formula  symmetry  functional  result
C16H20Br4CdN6O8  P-1  r2SCAN+rVV10  effective electron mass along a direction 2° from [010] 0.74 m₀; effective electron mass at 6° to the a* axis 10 m₀
Ca2LaFe2GaO8  #6  r2SCAN+U  electron effective mass along a 5.8 m₀
FrPd2F5  #74  DFT-r2SCAN  electron effective mass along c 3.4 m₀; electron effective mass along a 5.6 m₀; conduction-band effective mass along b 5.7 m₀
Na2Cm2Ti3O10  I4/mmm  DFT-r2SCAN  effective mass of conduction electrons within the a–b plane 0.44 m₀
PbHgTc2O8  #166  DFT-r2SCAN  effective mass of conduction electrons within the a–b plane 0.87 m₀
Rb3Y2PuO6  #12  DFT-r2SCAN  conduction-band effective mass along b 0.67 m₀; electron effective mass m_e* at 8° to [10−1] 0.72 m₀; electron effective mass along [101] 0.88 m₀
AlAsO4  #4  DFT-r2SCAN  effective electron mass at 13° to the a direction 0.58 m₀; electron mass transverse to that direction 0.55 m₀
C9H6N2OS2  #2  r2SCAN+rVV10  effective electron mass along a direction 2° from [010] 1.2 m₀; effective electron mass at 2° to the a* axis 7.2 m₀; effective electron mass at 2° to the ab-plane normal 32 m₀
Rb2SrPa2O7  #139  DFT-r2SCAN  effective mass of conduction electrons within the a–b plane 14 m₀
TaSe2  #6  r2SCAN+rVV10  effective electron mass at 6° to the a direction 0.97 m₀; conduction-band effective mass along b 1.3 m₀; effective electron mass at 6° to the ab-plane normal 17 m₀
MgMoO4  #141  DFT-r2SCAN  effective mass of conduction electrons within the a–b plane 2.0 m₀; electron effective mass along c 1.4 m₀
C15H17ClCuN2O2  #2  r2SCAN+rVV10  conduction-band effective mass along b 26 m₀